Calculated properties

- Si(100)-2×1 passivated with one OH/H pair per dimer, OH aligned along one side of the row, after OH-to-Cl exchange at 0.8 nm⁻², recoil ejection of SiCl from the surface, kick along the outward normal to the group SiCl as a whole, which has 3 Si-Si bonds to the surface and whose Si lies 2.10 Å below the highest atom, 1.18 nm² cell at 0 K, one trajectory after a recoil of 10.16 eV: r2SCAN molecular dynamics maximum magnitude of the restoring force acting on the outgoing SiCl 4.75 eV/Å, vertical displacement of SiCl at maximum force 1.14 angstrom, SiCl desorption angle, measured from the normal as it comes clear 38 deg, in-plane COM kinetic energy of the outgoing SiCl as it escapes the surface 0.34 eV, internal kinetic energy of SiCl at the moment of escape 0.06 eV, slab kinetic energy as SiCl clears the surface 1.18 eV